First-principles data

At the HSE06 level, MgCd2Zn3S6 (space group P3m1, #156) shows an atomic volume of 22.1 Å³ per atom.